Task: estimate the one-shot HSE06 on r²SCAN+rVV10 orbitals and geometries result for a freestanding (010)-oriented monoclinic HfO2 (P21/c) thin film with a thickness of 6 cation layers (with 3 H2O taken up on each face per 26 Å² cell) (remark: not checked against measurements).
Answer: ΔE vs. bulk m-phase (P21/c) and free H2O at 0 K -112.3 meV per cation

Task: estimate the r²SCAN on r²SCAN+rVV10 geometries result for a freestanding (110)-oriented monoclinic Hf0.5Zr0.5O2 (P21/c) thin film with a thickness of 8 cation layers (Hf and Zr in alternate planes, with 3 H2O taken up on each face per 38 Å² cell) (remark: not checked against measurements).
Answer: ΔE vs. bulk m-phase (P21/c) and free H2O at 0 K -94.6 meV per cation and energy of the uncleaved crystal above the bulk monoclinic phase (space group P21/c) 0.3 meV per cation

Task: estimate the r²SCAN on r²SCAN+rVV10 geometries result for a free-standing (011) film of 8 cation layers cut from non-polar orthorhombic (Pbcn) ZrO2 (indexed on a 5.0 × 5.6 × 5.2 Å cell, with 3 H2O taken up on each face per 38 Å² cell) (remark: not checked against measurements; the Pbcn crystal isn't quite a minimum).
Answer: ΔE vs. bulk m-phase (P21/c) and free H2O at 0 K 72.7 meV per cation